Simulation summary

Calculations on monoclinic Al2InAs3 in #9 with r2SCAN+rVV10 yield a mean In on-site force constant of 140 N/m, a mean Al on-site force constant of 158 N/m and a mean As on-site force constant of 170 N/m.
With r2SCAN+U, we obtain for orthorhombic VMnO4 in #74 a mean Mn on-site force constant of 312 N/m, a mean V on-site force constant of 541 N/m and a mean O on-site force constant of 241 N/m.
With r2SCAN+U, we obtain for trigonal IrFeMgO6 in #163 a mean Mg on-site force constant of 191 N/m, a mean Fe on-site force constant of 140 N/m, a mean Ir on-site force constant of 730 N/m and a mean O on-site force constant of 211 N/m.
With r²SCAN, we obtain for orthorhombic LaAsS in #62 a mean La on-site force constant of 127 N/m, a mean As on-site force constant of 96 N/m and a mean S on-site force constant of 97 N/m.